DFT results

DFT-r2SCAN gives scheelite-type LuVO4 (+0.75% shear, axes [001] and [100]) a hole conductivity effective mass (directional harmonic mean) of 2.112 m_0, a strain energy Es of 0.115 meV/atom and a τ_shear of 0.487 GPa.
DFT-PBEsol predicts that monoclinic NaBiW2O8 (C2/m, #12) (remark: doubtful) has a hole conductivity effective mass (directional harmonic mean) of 1.261 m_0.
DFT-PBEsol gives tetragonal BaSr2Lu2O6 (I4/mmm, #139) (using the BaSr2Sc2O6 cell parameters) a hole conductivity effective mass (directional harmonic mean) of 2.031 m_0.
TPSS gives monoclinic PbAg2GeS3Se (P21, #4) a hole conductivity effective mass (directional harmonic mean) of 0.480 m_0.
LAK gives rhombohedral AuAlS2 (R3m, #160) a hole conductivity effective mass (directional harmonic mean) of 0.661 m_0 and a median ħω of optical transitions of 5.625 eV.
DFT-r2SCAN gives monoclinic Sn3Ge4SeTe6 (C2/m, #12) (remark: doubtful: the gap is so narrow that the bands may be inverted) a hole conductivity effective mass (directional harmonic mean) of 0.039 m_0.
mTASK gives LiTcO4 (Cmcm) (remark: doubtful) a hole conductivity effective mass (directional harmonic mean) of 1.786 m_0.
TASK gives monoclinic GaAsO4 (P21/c, #14) a hole conductivity effective mass (directional harmonic mean) of 1.379 m_0.